{"compound": "SbVBi2I2", "space_group": "P-6m2", "method": "DFT (LDA)", "magnetization M [μ_B/atom]": 0.3}
{"compound": "ZnNi2Fe", "space_group": "Pmmm", "method": "DFT-r2SCAN", "magnetization M [μ_B/atom]": 1.0}
{"compound": "PdPt3Co2Si3", "space_group": "Amm2", "method": "AM05", "magnetization M [μ_B/atom]": 0.2}
{"compound": "FeNi3B3", "space_group": "Cc", "method": "DFT-PBE", "magnetization M [μ_B/atom]": 0.2}
{"compound": "OsNbLi2O6", "space_group": "R3", "system": "-2.4% equibiaxial strain in (0001)", "method": "WC", "magnetization M [μ_B/atom]": 0.2}
{"compound": "CoRh", "space_group": "R-3m", "method": "PW91", "remark": "not the ground state", "magnetization M [μ_B/atom]": 0.9}
{"compound": "Au2MnLa", "space_group": "P4/mmm", "system": "+2% equibiaxial strain in (001)", "method": "revPBE", "magnetization M [μ_B/atom]": 1.0}
{"compound": "Fe2Co3Pt3", "space_group": "P4mm", "method": "DFT-PBEsol", "magnetization M [μ_B/atom]": 1.4}